Formula & Case & Functional & Remark & lg of the reactive collision probability at the surface at 250 °C \\
\hline
bare Ru(0001) & reaction [C4H9O3Si]H* + RuO4 → [C4H9O3Si]RuO3(OH)* at a full inhibitor layer of butyltrihydroxysilane (bound by Si(nBu)(OH)3 → SiC4H11O3* + ½ H2; 5.1 per nm²), less one molecule per cell,, 1.57 nm² cell, gas at 10 Pa & transition-state theory on r2SCAN+rVV10 & not checked against measurements; from a constrained structure, not a true saddle; the reference layer relaxed to a lower form; the top may be a constrained point on the way into the layer; with estimated vibrations & 0.0 \\